Computed values

When Pr2O2(CO3) (Cmcm) is calculated with r²SCAN shifted to the HSE06 gap (remark: 4f levels left out), the direct absorption onset at α = 1 μm⁻¹ is 5.88 eV, the calculated absorption onset energy minus bandgap is 0.42 eV, the direct absorption onset at α = 10 μm⁻¹ is 6.64 eV, the optical absorption coefficient for vertical transitions at a wavelength of 589 nm is 0.00 per μm and the theoretical maximum power conversion efficiency of a 0.5 μm thick solar cell from direct absorption is 0.0 %.
When Ge2 In1 Nd2 (P4/mbm) is calculated with r²SCAN, the nearest-neighbour Ge–Ge distance is 2.51 angstrom, the closest In–Ge contact distance is 3.02 angstrom and the closest Nd–Ge contact distance is 3.07 angstrom.
When GdMnCl6 (C2) is calculated with r²SCAN+U+rVV10, the magnetization is 0.17 T.
When B2 Ba1 S4 (Cc) is calculated with r²SCAN, the K0 is 32 GPa.
When Ni6 Sn5 Y3 (Immm) is calculated with r²SCAN, the ωp is 3.31 eV, the rms electron group velocity at EF is 3.09 ×10⁵ m/s, the resistivity–mean free path product (ρλ) is 14.8 ×10⁻¹⁶ Ω m², the lowest Drude plasma frequency is 2.94 eV, the largest principal plasma frequency is 3.80 eV and the electrical resistivity times electron mean free path (ρ·λ) for transport along the best axis is 10.7 ×10⁻¹⁶ Ω m².
When Co1 In1 La2 (P4/mmm) is calculated with r²SCAN, the ωp is 3.81 eV, the rms electron group velocity at EF is 4.97 ×10⁵ m/s, the resistivity–mean free path product (ρλ) is 17.9 ×10⁻¹⁶ Ω m², the lowest Drude plasma frequency is 3.40 eV, the largest principal plasma frequency is 4.00 eV and the electrical resistivity times electron mean free path (ρ·λ) for transport along the best axis is 15.7 ×10⁻¹⁶ Ω m².
When Cd2 Cl7 Cs2 K1 (I4/mmm) is calculated with r²SCAN+rVV10, the number of electrons in occupied 5p states per Cs atom is 6.0, the occupied Cs 5p band center relative to the valence band maximum is -6.19 eV, the number of electrons in occupied 3p states per K atom is 6.0, the occupied K 3p band center relative to the valence band maximum is -11.74 eV, the number of electrons in occupied 4d states per Cd atom is 10 and the occupied Cd 4d band center relative to the valence band maximum is -6.64 eV.
When At1 Br1 La1 (Cmcm) is calculated with r²SCAN+rVV10, the average Bader charge of La is 1.40 e, the average Bader charge of At is -0.62 e and the average Bader charge of Br is -0.78 e.